DFT results

At the PBEsol level, B4AsPN2 (P-42m) shows an elastic constant C44 of 224.7 GPa, a Poisson's ratio (Hill average) of 0.157, a Vickers hardness (empirical estimate) of 29.33 GPa, a longitudinal speed of sound in a polycrystal of 10.82 km/s, a transverse speed of sound in a polycrystal of 6.903 km/s and an elastic Debye temperature of 1085 K. At the PET-OMat-S (machine-learned potential) level, Zr2MoN3 (P-3m1) shows an elastic constant C44 of 171.9 GPa, a Poisson's ratio (Hill average) of 0.345, a longitudinal speed of sound in a polycrystal of 6.850 km/s, a transverse speed of sound in a polycrystal of 3.333 km/s and an elastic Debye temperature of 495.0 K. According to SevenNet-l3i5 (machine-learned potential), CsTlSnF6 (P3m1) has an elastic constant C44 of 6.67 GPa. At the PET-OMAD-S (machine-learned potential) level, ordered InP0.75As0.25 (I-42m) shows an elastic constant C44 of 40.82 GPa, a Poisson's ratio (Hill average) of 0.290, a Vickers hardness (empirical estimate) of 4.551 GPa, a longitudinal speed of sound in a polycrystal of 4.522 km/s, a transverse speed of sound in a polycrystal of 2.458 km/s and an elastic Debye temperature of 275.2 K. According to r²SCAN, Al2RhLi (Fm-3m) (same cell size and shape as LiRhGa2) has an elastic constant C44 of 104.9 GPa, a Poisson's ratio (Hill average) of 0.281, a longitudinal speed of sound in a polycrystal of 6.504 km/s, a transverse speed of sound in a polycrystal of 3.590 km/s and an elastic Debye temperature of 499.6 K. At the CHGNet 0.3.0 (machine-learned potential) level, tetragonal CuSrO2 shows an elastic constant C44 of 40.58 GPa, a Poisson's ratio (Hill average) of 0.286, a longitudinal speed of sound in a polycrystal of 5.587 km/s, a transverse speed of sound in a polycrystal of 3.057 km/s and an elastic Debye temperature of 425.5 K. At the PBEsol level, In5GaN6 (P3m1) (remark: doubtful) shows an elastic constant C44 of 49.85 GPa, a Poisson's ratio (Hill average) of 0.324, a Vickers hardness (empirical estimate) of 8.503 GPa, a longitudinal speed of sound in a polycrystal of 5.633 km/s, a transverse speed of sound in a polycrystal of 2.876 km/s and an elastic Debye temperature of 390.8 K. At the PW91 level, CsCl-type RuHf shows an elastic constant C44 of 76.95 GPa, a Poisson's ratio (Hill average) of 0.293, a longitudinal speed of sound in a polycrystal of 4.900 km/s, a transverse speed of sound in a polycrystal of 2.652 km/s and an elastic Debye temperature of 342.2 K. According to PET-OMat-S (machine-learned potential), NiPtSi4 (R-3m) has an elastic constant C44 of 19.20 GPa, a Poisson's ratio (Hill average) of 0.431, a longitudinal speed of sound in a polycrystal of 4.898 km/s, a transverse speed of sound in a polycrystal of 1.704 km/s and an elastic Debye temperature of 234.1 K. According to PET-OMat-S (machine-learned potential), MnCo2Fe3 (P4/mmm) has an elastic constant C44 of 120.1 GPa. At the PET-OMat-S (machine-learned potential) level, HfTi2CN2 (P3m1) shows an elastic constant C44 of 171.8 GPa. According to PET-OMat-S (machine-learned potential), CrTi6C4Nb (P-6m2) has an elastic constant C44 of 33.57 GPa, a Poisson's ratio (Hill average) of 0.356, a longitudinal speed of sound in a polycrystal of 7.046 km/s, a transverse speed of sound in a polycrystal of 3.332 km/s and an elastic Debye temperature of 479.8 K. According to PET-OMat-S (machine-learned potential), FeCo3GeSi3 (R3) has an elastic constant C44 of 105.1 GPa, a Poisson's ratio (Hill average) of 0.272, a longitudinal speed of sound in a polycrystal of 6.805 km/s, a transverse speed of sound in a polycrystal of 3.810 km/s and an elastic Debye temperature of 563.0 K. According to PET-OMat-S (machine-learned potential), Zn3BeS3Se (P3m1) has an elastic constant C44 of 30.91 GPa. At the MACE-MPA-0 (machine-learned potential) level, wurtzite GaAs (P63mc) shows an elastic constant C44 of 25.80 GPa, a Poisson's ratio (Hill average) of 0.292, a Vickers hardness (empirical estimate) of 4.795 GPa, a longitudinal speed of sound in a polycrystal of 4.621 km/s, a transverse speed of sound in a polycrystal of 2.503 km/s and an elastic Debye temperature of 289.5 K. When GaAs (F-43m) is measured, the longitudinal speed of sound is 5.24 km/s, the transverse speed of sound is 3.35 km/s (300 K) and the Debye temperature is 360 K (300 K). When GaAs (sphalerite, F-43m) is measured, the Poisson's ratio is 0.29. When GaAs (zinc blende, F-43m) is measured, the microindentation hardness is 721 kgf/mm², or 7.07 GPa (20 g load, PMT-3 microhardness tester). At the PET-OMAD-S (machine-learned potential) level, Zn4C3 (R-3m) shows an elastic constant C44 of 10.83 GPa, a Poisson's ratio (Hill average) of 0.419, a longitudinal speed of sound in a polycrystal of 5.206 km/s, a transverse speed of sound in a polycrystal of 1.944 km/s and an elastic Debye temperature of 287.1 K.